- Ca2NiF6 (P42/mnm): r2SCAN+U and HSE06 static dielectric constant 6
- BaLa2Se4 (I-42d): r2SCAN and r2SCAN+rVV10 static dielectric constant 20
- enstatite (magnesium metasilicate): DFT (r2SCAN) static dielectric constant 7; vs measured: static permittivity 8 (enstatite, typical rounded value, at MHz to GHz)
- YWN3 (Cmcm): DFT (r2SCAN) static dielectric constant 18
- Cu(PF6)F (Imma): r2SCAN and HSE06 static dielectric constant 5
- K3GeO3(NH2) (P-1): DFT (r2SCAN) static dielectric constant 7
- cesium magnesium bromide (P63/mmc): r2SCAN and r2SCAN+rVV10 static dielectric constant 7
- Na2Lu2B2TeO10 (P21/c): DFT (r2SCAN) static dielectric constant 10